Calculated properties

clean m-HfO2(001), surface Hf atom (bonded to 5 O, and to Cl of the adsorbate; 0.9 Å below the adsorbate-free surface's top heavy atom) beside intact adsorbed TaCl5, adsorbate coverage of 0.95 per nm² by r2SCAN ΔSCF on r2SCAN+rVV10 geometries (remark: its lab check passed, but had no case like this; the surface is metastable, as it has a lower form; at best metastable, as a reacted form is lower; less sure for a transition metal in a compound) → Hf 4f7/2 core-level shift with respect to the substrate line -0.09 eV, initial-state contribution to the Hf 4f7/2 core-level shift relative to the substrate peak -0.19 eV, screening component of the substrate-referenced hafnium 4f7/2 binding-energy shift 0.10 eV